According to optB88-vdW//rev-vdW-DF2, HCO(ads) → CO(ads) + H(ads) on Ni-terminated δ-Ni2Si(100) (axes b < a < c) (remark: not checked against measurements) has a reaction energy for separately adsorbed reactants and products of -0.75 eV.